DFT results

## Ti₂Nb₃N₅(010) slab (C2/m), 8.6 Å thick layer
hybrid DFT (HSE06) results
remark: doubtful: it includes the strain energy of another functional's geometry
surface formation energy: 1.25 J/m²

## Mg₁₄AlSn (P312)
BEEF-vdW results
density of states within about 0.4 eV of the Fermi energy: 0.446 states/eV per atom

## Co6BSnPb (F-43m)
DFT (PBEsol) results
net spin moment: 0.31 Bohr magnetons per atom

## trirutile ZnTa₂O₆
DFT (r2SCAN) results
ΔH_f: -2.81 eV per atom

## Cs₂TaF₂Br₄(110) slab (C2/m), 12.2 Å thick layer
WC results
work function Φ: 3.44 eV

## ZrTa₂ (Fd3̄m), V_Ta[0], 24 atoms per supercell
r2SCAN+SOC results
density of states within about 0.4 eV of the Fermi energy: 1.327 states/eV per atom

## Ti₂Al(001) slab (Pnma), 12.6 Å thick layer
MS-B86bl results
density of states within about 0.2 eV of the Fermi energy: 0.873 states/eV per atom

## IrCoCuAl (F4̄3m)
DFT (r2SCAN) results
net spin moment: 0.36 Bohr magnetons per atom

## NbRu3 (I4/mmm), (100) surface, 7.7 Å film
DFT (PBEsol) results
density of states within about 0.2 eV of the Fermi energy: 1.155 states/eV per atom

## Ir₃Co₄(112̄0) slab (R3m), 5.2 Å thick layer
DFT (PBEsol) results
work function Φ: 4.86 eV

## La2Ni2GeAs (P-6m2)
PBEsol+DMFT results
largest long-lived d-shell local moment in the paramagnetic state: 0.089 Bohr magnetons
highest instantaneous on-site magnetic moment of the d electrons: 1.019 Bohr magnetons

## ordered Ga₀.₂Al₀.₈As₀.₂Sb₀.₈(112̄0) slab (R3m), 8.6 Å thick layer
vdW-DF-cx results
remark: doubtful: it includes the strain energy of another functional's geometry
surface formation energy: 0.68 J/m²

## Au₄AgZn₂Al (R3̄m), Al_Ag[0], 32-atom host supercell, chemical potentials taken from the elemental phases
BEEF-vdW results
remark: doubtful: it includes the strain energy of another functional's geometry
E_f: -0.48 eV

## ScZr₄N₅ (I4/m)
PET-MAD-S 1.6 (machine-learned potential) results
elastic stiffness constant C44: 115.3 GPa
VRH Poisson's ratio: 0.229
longitudinal sound velocity v_l (polycrystalline): 7.830 km/s
shear sound speed (polycrystalline): 4.644 km/s
Θ_D (elastic): 669.5 K

## ordered HfS₀.₆SeTe₀.₄ (P3m1)
r2SCAN+SOC results
density of states within about 0.4 eV of the Fermi energy: 0.208 states/eV per atom

## Ni₄ZnO₅, slab model of the (001) surface, ~7 Å thick ({110} of the parent cubic lattice), outermost Ni replaced by Fe
PBEsol+U results
max. atomic spin moment m_s: 3.692 Bohr magnetons